| crystal | symmetry | case | theory | average volume per atom [Å³ per atom] |
|---|---|---|---|---|
| Sn7C | Pmm2 | +1.5% [001] uniaxial strain | PBEsol | 29 |